CdGe2O5 (P-1) by r2SCAN+rVV10, averaged at 300 K -> mean hole mass 5.07 mₑ